DFT results

* HfTaV2Ge2 (space group Cmcm): MACE-MPA-0 (machine-learned potential) bulk elastic modulus 172 GPa
* VHf2S4Te2, neutral vanadium-on-Te antisite defect in a sheet, calculated in a cell of 27 atoms: vdW-DF2 (remark: doubtful) electron work function 4.96 eV
* PtAcI, 2D form: rMGGAC IP 4.81 eV
* Ca6GeO8 (space group Fm-3m), neutral O interstitial, 30-atom cell, from the pure elements: WC (remark: doubtful: it includes the strain energy of another functional's geometry) formation energy E_f 0.40 eV
* tetragonal NiPdPt2Fe2Mn4 (space group No. 107): GGA-PBEsol density 11.41 g/cm3, average distance from each atom to its closest neighbor 2.521 Å, cell length a 3.944 Å, c 33.17 Å, average distance between Fe and its 12 nearest neighbours 2.579 Å, average distance between Mn and its 12 nearest neighbours 2.657 Å
* trigonal Mo2WTaC4 (space group No. 156), (11-20)-oriented surface, film 5.8 angstroms in thickness: GGA-PBEsol average DOS within approximately ±0.2 eV of the Fermi level 0.569 states/eV per atom
* monoclinic Ni3Pt2Fe2 (space group No. 12), (100)-oriented surface, film 4.1 angstroms in thickness: GGA-PBEsol calculated Eg 0.00 eV
* Pb3TiSn2O9 (space group P3m1), neutral Pb vacancy (site 1 of 3), 30-atom cell, from the pure elements: HSE06 hybrid DFT (remark: doubtful: it includes the strain energy of another functional's geometry) formation energy E_f 6.14 eV
* D88 Zr5Si3, Ca incorporated on the Zr sublattice (Ca_Zr) (8-fold site), with 10% calcium: HSE06 hybrid DFT average DOS within approximately ±0.4 eV of the Fermi level 0.388 states/eV per atom
* tetragonal Al2Ga4P3As3 (space group No. 115), Sn incorporated on the Ga sublattice (Sn_Ga) (site 1 of 2), 1-in-16 replacement: TM calculated maximum bandgap in the neighbourhood of the Fermi energy 1.139 eV, calculated energy of the lowest unoccupied state relative to the highest occupied state 0.000 eV
* Ni2CoMo, (001) thin film, ~8 Å thick ({0001} of the parent hexagonal lattice), outermost Co replaced by Pt: DFT-LDA average DOS within approximately ±0.2 eV of the Fermi level 0.794 states/eV per atom
* hexagonal AgMg3Ca2 (space group No. 194): r2SCAN meta-GGA average DOS within approximately ±0.4 eV of the Fermi level 0.584 states/eV per atom
* monoclinic Ga7P3Sb4 (space group No. 8), neutral P-on-Ga antisite defect (P_Ga) (site 4 of 7), vs. pure elements, 42 atoms/cell: r2SCAN meta-GGA formation energy E_f 2.14 eV
* tetragonal Al4NiPtRu2 (space group No. 123), (110)-oriented surface, film 6.4 angstroms in thickness: GGA-PBEsol average DOS within approximately ±0.2 eV of the Fermi level 0.469 states/eV per atom
* rhombohedral ZnCuRhLa (space group No. 160), (11-20)-oriented surface, film 6.4 angstroms in thickness: HSE06 hybrid DFT calculated Eg 0.00 eV
* Ra2Si (space group Fm-3m), (111) surface, 9.3 Å film: HSE12s average DOS within approximately ±0.2 eV of the Fermi level 0.530 states/eV per atom
* monoclinic Mg2Si3O8 (space group No. 12), (110)-oriented surface, film 9.4 angstroms in thickness: optB88-vdW calculated Eg 4.26 eV
* hexagonal NiCo5 (space group No. 189): GGA-PBEsol lowest zone-centre optic mode frequency (negative when imaginary) 174.4 cm^-1
* tetragonal Ag4ScY (space group No. 123): DFT-LDA average DOS within approximately ±0.2 eV of the Fermi level 0.455 states/eV per atom
* La6CuSe5 (space group C2/m): r2SCAN meta-GGA average DOS within approximately ±0.4 eV of the Fermi level 0.615 states/eV per atom
* monoclinic YKSiS4 (space group No. 4), Hf incorporated on the Y sublattice (Hf_Y), 1-in-4 replacement: SOGGA11-X calculated maximum bandgap in the neighbourhood of the Fermi energy 2.811 eV, calculated energy of the lowest unoccupied state relative to the highest occupied state 2.743 eV, M_tot per cell 1 Bohr magnetons, maximum local spin moment 0.600 Bohr magnetons
* monoclinic Ni2Pd3 (space group No. 15), (110)-oriented surface, film 8.2 angstroms in thickness: r2SCAN meta-GGA specific surface energy 1.77 J m-2
* trigonal SnCuSb (space group No. 156): r²SCAN+rVV10 average DOS within approximately ±0.4 eV of the Fermi level 0.398 states/eV per atom, elastic modulus C11 57.91 GPa, elastic modulus C33 68.23 GPa
* rhombohedral Sn2Ge3SeTe4 (space group No. 160), (11-20)-oriented surface, film 6.4 angstroms in thickness: GGA-PBEsol IP 4.61 eV